tetragonal Al2SnTe (I-42d, #122) by PBEsol → incompressibility 45 GPa
Li4AgCl5 (R3m) by PET-OMat-S (machine-learned potential) → heat of formation -1.7 eV per atom
monoclinic ordered Cd0.75Zn0.25S0.75Te0.25 (Pm, #6) by HSE06 → cell volume per atom 26 Å³/atom
tetragonal Fe4HfSi3 (P4/mmm, #123), -3% biaxial strain in the (001) plane by r²SCAN → E(ε) − E(0) 32.32 meV atom⁻¹, average in-plane normal stress (+ tensile, − compressive) -15.04 GPa